Calculated properties

[r²SCAN] Ba1 Ge2 O7 Ti1 [#5]: mean phonon frequency (Ba) = 122 cm-1, mean phonon frequency (Ti) = 304 cm-1, mean phonon frequency (Ge) = 294 cm-1, mean phonon frequency (O) = 444 cm-1